DFT results

A Ga atom (bonded to 4 O; 2.73 Å from the defect) at interstitial H (charge -1; as H on metal; nearest metals Ga at 1.5 Å, Zn at 2.1 Å, Ga at 2.7 Å, Zn at 2.9 Å and Ga at 3.1 Å) in amorphous Ga-Zn oxide (Ga:Zn = 1:1) was studied in r²SCAN (remark: not checked against measurements; a learned potential made the glass; usually not the lowest form at this charge; without the cell's charged background, about 0.2 eV higher per unit of positive charge; with the core hole its sign may differ), where its initial-state Ga 1s core-level binding energy shift relative to the Ga average in the defect-free film equals -0.23 eV and its initial-state ΔBE(Ga 1s) vs. the same atom without the defect equals -0.05 eV.
A Ga atom (bonded to 4 O; 3.16 Å from the defect) (the lower in shift of 2 such) at an O vacancy with two H 4.2 and 7.2 Å away (charge +2; as one H on metal and a hydroxyl; the missing O was bonded to 3 Ga; the metals nearest to the vacant site are Ga at 1.9 Å, Ga at 2.2 Å, Ga at 2.3 Å, Ga at 3.0 Å and Ga at 3.0 Å) in amorphous In-Ga-O with In:Ga = 1:5 was studied in r²SCAN (remark: not checked against measurements; a learned potential made the glass; without the cell's charged background, about 0.2 eV higher per unit of positive charge; with the core hole its sign may differ), where its initial-state Ga 1s core-level binding energy shift relative to the Ga average in the defect-free film equals 0.23 eV and its initial-state ΔBE(Ga 1s) vs. the same atom without the defect equals 0.15 eV.
A Ga atom (bonded to 4 O; 3.11 Å from the defect) at interstitial H (charge -1; as H on metal; nearest metals Ga at 1.5 Å, Ga at 2.5 Å, Ga at 2.8 Å, Ga at 3.0 Å and Ga at 3.1 Å) in amorphous Ga-Zn-O with Ga:Zn = 2:1 was studied in r²SCAN (remark: not checked against measurements; a learned potential made the glass; usually not the lowest form at this charge; without the cell's charged background, about 0.2 eV higher per unit of positive charge; with the core hole its sign may differ), where its initial-state Ga 1s core-level binding energy shift relative to the Ga average in the defect-free film equals -0.20 eV and its initial-state ΔBE(Ga 1s) vs. the same atom without the defect equals 0.12 eV.
A Ga atom (bonded to 5 O; 3.30 Å from the defect) at an O vacancy (charge +2; the missing O was bonded to 2 In and 1 Ga; nearest metals In at 2.1 Å, Ga at 2.2 Å, In at 2.5 Å, In at 2.9 Å and In at 3.1 Å) in amorphous In-Ga oxide (In:Ga = 1:2) was studied in r²SCAN (remark: not checked against measurements; a learned potential made the glass; includes a lasting rearrangement of the glass; without the cell's charged background, about 0.2 eV higher per unit of positive charge; with the core hole its sign may differ), where its initial-state Ga 1s core-level binding energy shift relative to the Ga average in the defect-free film equals 0.19 eV and its initial-state ΔBE(Ga 1s) vs. the same atom without the defect equals 0.00 eV.
A Ga atom (bonded to 5 O; 2.14 Å from the defect) at an O vacancy (charge +2; the missing O was bonded to 3 Ga; nearest metals Ga at 1.8 Å, Ga at 2.1 Å, Ga at 2.4 Å, Ga at 2.8 Å and Ga at 3.3 Å) in amorphous Ga₂O₃ (a-Ga₂O₃) was studied in r²SCAN (remark: not checked against measurements; a learned potential made the glass; the structure isn't a minimum in HSE06; includes a lasting rearrangement of the glass; without the cell's charged background, about 0.2 eV higher per unit of positive charge; with the core hole its sign may differ), where its initial-state Ga 1s core-level binding energy shift relative to the Ga average in the defect-free film equals 0.15 eV and its initial-state ΔBE(Ga 1s) vs. the same atom without the defect equals 0.12 eV.
A Ga atom (bonded to 4 O; 3.63 Å from the defect) at an O vacancy with one H 2.5 Å away (charge -1; as H on metal; the missing O was bonded to 1 Ga and 3 Zn; the metals nearest to the vacant site are Ga at 1.6 Å, Zn at 1.6 Å, Zn at 1.7 Å, Zn at 2.5 Å and Ga at 3.2 Å) in amorphous Ga-Zn-O with Ga:Zn = 1:5 was studied in r²SCAN (remark: not checked against measurements; a learned potential made the glass; metals trap two of the electrons, and in HSE06 such forms are almost never as stable as charge +1; without the cell's charged background, about 0.2 eV higher per unit of positive charge; with the core hole its sign may differ), where its initial-state Ga 1s core-level binding energy shift relative to the Ga average in the defect-free film equals 0.11 eV and its initial-state ΔBE(Ga 1s) vs. the same atom without the defect equals 0.26 eV.
A Ga atom (bonded to 5 O; 3.52 Å from the defect) at an O vacancy with one H 2.9 Å away (charge -1; as H on metal; the missing O was bonded to 3 Ga; the metals nearest to the vacant site are Ga at 1.6 Å, Ga at 1.6 Å, Ga at 2.1 Å, Ga at 3.4 Å and Ga at 3.4 Å) in amorphous Ga-Zn-O with Ga:Zn = 5:1 was studied in r²SCAN (remark: not checked against measurements; a learned potential made the glass; metals trap two of the electrons; without the cell's charged background, about 0.2 eV higher per unit of positive charge; with the core hole its sign may differ), where its initial-state Ga 1s core-level binding energy shift relative to the Ga average in the defect-free film equals -0.42 eV and its initial-state ΔBE(Ga 1s) vs. the same atom without the defect equals -0.04 eV.
A Ga atom (bonded to 5 O; 2.52 Å from the defect) at interstitial H (charge -1; as a hydroxyl; nearest metals Ga at 2.5 Å, In at 2.7 Å, In at 2.8 Å, In at 3.0 Å and In at 3.1 Å) in amorphous In-Ga oxide (In:Ga = 2:1) was studied in r²SCAN (remark: not checked against measurements; a learned potential made the glass; it may ionize in a larger cell; metals trap two of the electrons, and in HSE06 such forms are almost never as stable as charge +1; includes a lasting rearrangement of the glass; without the cell's charged background, about 0.2 eV higher per unit of positive charge; with the core hole its sign may differ), where its initial-state Ga 1s core-level binding energy shift relative to the Ga average in the defect-free film equals -0.24 eV and its initial-state ΔBE(Ga 1s) vs. the same atom without the defect equals -0.40 eV.